DFT results

According to r2SCAN+rVV10, a single W adatom on one pseudomorphic layer of Re grown on Ru(0001) (remark: the added element's arrangement is assumed) has a distance to the nearest Re atom (at the easiest hop's saddle) of 2.37 Å, a height above the clean surface's outermost atom (at the easiest hop's saddle) of 1.86 Å, a Bader charge (at the easiest hop's saddle) of 0.23 e and a magnitude of its Hirshfeld spin moment (at the easiest hop's saddle) of 0.00 μB.